[HSE06-D3//r2SCAN+rVV10] SiH4 on hydroxylated wurtzite-phase ZnO(0001) carrying 5.6 μ-OH groups per nm², coverage 0.92 per nm², reacted: split into SiH3 (on O) and H (on Zn), 1 Si-H bond opened (remark: not checked against measurements; the slab has an unscreened polarization field; other products may be lower): reaction energy for chemisorption from the gas, with reaction at the surface (negative = exothermic) = -1.51 eV
[transition-state theory on HSE06-D3(BJ)//r2SCAN+rVV10] amorphous HfO2 with 6.7 OH per nm², reaction O-H* + HfCp(NMe2)3 → O-Hf(C5H5)(NMe2)2* + HNMe2 (HfCp(NMe2)3 = (cyclopentadienyl)tris(dimethylamido)hafnium) at a full inhibitor layer of methanethiol (bound by MeSH + OH* → CH3S* + H2O; 3.3 per nm²), 1.19 nm² cell, gas at 10 Pa (remark: not checked against measurements; a spectator ligand has slipped on or left its metal; one patch of a glass that a learned potential made; the top may be a constrained point on the way into the layer; with estimated vibrations): base-10 logarithm of the per-site net rate in s⁻¹ at 150 °C, assuming no competing reactions = -14.1, base-10 logarithm of the per-site net rate in s⁻¹ at 250 °C, assuming no competing reactions = -12.8, base-10 logarithm of the per-site net rate in s⁻¹ at 350 °C, assuming no competing reactions = -11.9